First-principles data

compound, space group, case, theory, "μh (AMSET, 300 K, second-best axis) [cm² V⁻¹ s⁻¹]", ratio of POP to total scattering rate for holes in the pristine crystal at room temperature [%], intrinsic hole–polar-phonon scattering rate at room temperature [per ps], "μh (p = 10¹⁹ cm⁻³, 300 K, AMSET) [cm² V⁻¹ s⁻¹]", "hole conductivity σp from AMSET (10¹⁹ holes/cm³, 300 K) [S/cm]", peak thermoelectric power factor (PF) for holes along the most favorable axis calculated with AMSET at room temperature [μW/(cm K²)]
BN, F-43m, "temperature: 300, carriers: holes, doping: 19", r²SCAN, 423, 11, 0.7, 63, 100, 45.4
TmTh2Pt2AgSn3, P3m1, "temperature: 300, carriers: holes, doping: 19", r²SCAN, 837, 79, 5.7, 394, 631, 52.1